compound & symmetry & case & theory & remark & highest zone-center phonon frequency [cm⁻¹] \\
\hline
NiAs-type NbS & - & uniaxially strained by -2% along [1$\bar{1}$00] & DFT-LDA & without LO-TO splitting & 410 \\
Na$_{2}$YKI$_{5}$Br & P1, #1 & - & GGA-PBEsol & without LO-TO splitting & 181 \\
chalcopyrite BeSiN$_{2}$ & I$\bar{4}$2d, #122 & +2% biaxial strain parallel to (110) & GGA-PBEsol & without LO-TO splitting & 857 \\
LaRhGe & P$\bar{6}$m2, #187 & - & PET-OMat-S (machine-learned potential) & without LO-TO splitting & 222 \\
Ba2AgAu4As3 & P-4m2 & - & PET-OMAD-S (machine-learned potential) & without LO-TO splitting & 192 \\
CuSiSO$_{2}$ & Pmc2$_{1}$, #26 & at a pressure of 4 GPa & rVV10 & without LO-TO splitting & 915 \\
Cs$_{2}$NaGaF$_{6}$ & Fm$\bar{3}$m, #225 & - & GGA-PBEsol & without LO-TO splitting & 485 \\
Ba$_{2}$ZnSeO$_{6}$ & Fm$\bar{3}$m, #225 & (001) in-plane biaxial strain of +2.4%, no out-of-plane cell relaxation & PET-MAD-S 1.6+D3(BJ) (machine-learned potential) & without LO-TO splitting & 587 \\
MgBeSn$_{2}$P$_{2}$As$_{2}$ & P1, #1 & (001) in-plane biaxial strain of +3%, no out-of-plane cell relaxation & HSE06 hybrid DFT & without LO-TO splitting & 474 \\
ZrIr$_{2}$Ga & P4/mmm, #123 & - & HSE06 hybrid DFT & without LO-TO splitting & 227 \\
LuGa$_{4}$N$_{5}$ & I4/m, #87 & - & GGA-PBEsol & without LO-TO splitting & 664 \\
ZnCd$_{3}$SeTe$_{3}$ & R3m, #160 & - & GGA-PBEsol & without LO-TO splitting & 186 \\
Zr$_{6}$PtZn & Pm$\bar{3}$, #200 & - & GGA-PBEsol & without LO-TO splitting & 233 \\
Pb5S2Se2Te & R3m & -2% uniaxial strain along [0001] & HSE06 hybrid DFT & without LO-TO splitting & 223 \\
trigonal LaScCu₂O₄ & P3̄m1 & - & GGA-PBEsol & without LO-TO splitting & 716 \\
HgZn$_{5}$S$_{6}$ & P3m1, #156 & - & Stillinger-Weber (force field) & without LO-TO splitting & 465 \\